| formula | system | theory | remark | Bader charge on Zr in the ground state [e] | QTAIM charge of Zr in the presence of the core hole, including the hole's charge [e] |
|---|---|---|---|---|---|
| hydroxylated monoclinic ZrO2(-111), with 4.5 bridging OH per nm² | surface Zr atom (bonded to 6 O, and to O of the adsorbate; 1.7 Å below the adsorbate-free surface's top heavy atom) beside reacted BuPO3H2 (split into C4H10O3P (on Zr) and H (on O)), coverage 0.75 per nm² | r2SCAN on r2SCAN+rVV10 geometries | other products may be lower | 2.67 | 2.72 |